Simulation summary

GaN, cadmium replacing gallium paired with boron replacing gallium, in its lowest form at each charge | DFT-HSE06 (remark: not checked against measurements) | lowest principal value of the elastic dipole (positive if it expands the crystal) (charge -1, Fermi level at the valence band top) -8.6 eV | middle principal value of the elastic dipole (positive if it expands the crystal) (charge -1, Fermi level at the valence band top) -5.4 eV | highest principal value of the elastic dipole (positive if it expands the crystal) (charge -1, Fermi level at the valence band top) -5.0 eV
corundum (Al2O3), platinum replacing aluminum, in its lowest form at each charge | DFT-r2SCAN (remark: not checked against measurements) | lowest principal value of the elastic dipole (positive if it expands the crystal) (charge +1, Fermi level at the valence band top) 8.8 eV | middle principal value of the elastic dipole (positive if it expands the crystal) (charge +1, Fermi level at the valence band top) 8.8 eV | highest principal value of the elastic dipole (positive if it expands the crystal) (charge +1, Fermi level at the valence band top) 15.7 eV
low quartz (SiO2), nitrogen replacing oxygen paired with aluminum replacing silicon, in its lowest form at each charge | DFT-HSE06 (remark: the pair may not be bound; the supercell may bias an open shell's anisotropy; not checked against measurements) | lowest principal value of the elastic dipole (positive if it expands the crystal) (charge -1, Fermi level at the valence band top) 0.7 eV | middle principal value of the elastic dipole (positive if it expands the crystal) (charge -1, Fermi level at the valence band top) 1.7 eV | highest principal value of the elastic dipole (positive if it expands the crystal) (charge -1, Fermi level at the valence band top) 5.1 eV
diamond cubic Si (space group Fd-3m), S on Si's site next to S on Si's site, in its lowest form at each charge | DD-r²SCAN | lowest principal value of the elastic dipole (positive if it expands the crystal) (charge +2, Fermi level at the valence band top) -5.8 eV | middle principal value of the elastic dipole (positive if it expands the crystal) (charge +2, Fermi level at the valence band top) -5.8 eV | highest principal value of the elastic dipole (positive if it expands the crystal) (charge +2, Fermi level at the valence band top) 13.7 eV